a free-standing (001) film of 6 cation layers cut from monoclinic (P21/c) HfO2, 2×1 cell, bare, doped with 2 Lu for Hf and 1 O vacancy per 53 Å² cell, dopants in the outermost cation layer by r2SCAN+rVV10 (remark: not checked against measurements) → average effective coordination number (ECN) of lutetium atoms 4.55, average Lu bond length 2.147 angstrom, average Bader charge of Lu 2.09 e, shortest Lu–Lu distance 4.11 angstrom, smallest separation between lutetium and a vacant oxygen site 2.33 angstrom, change in bond vectors far from the dopant atoms (mean) 0.02 angstrom
unsupported 6-cation-layer Hf0.5Zr0.5O2 (101) slab cleaved from the tetragonal P42/nmc phase, indices on a 3.6×3.6×5.2 Å cell, alternating Hf and Zr planes, no adsorbates, 2 Lu substituting Hf plus 1 O vacancy per 45 Å² supercell, dopants in the mid-film layers by r2SCAN+rVV10 (remark: not checked against measurements; the doped film is only metastable) → average effective coordination number (ECN) of lutetium atoms 7.0, average Lu bond length 2.261 angstrom, average Bader charge of Lu 2.15 e, shortest Lu–Lu distance 3.53 angstrom, smallest separation between lutetium and a vacant oxygen site 4.14 angstrom, change in bond vectors far from the dopant atoms (mean) 0.13 angstrom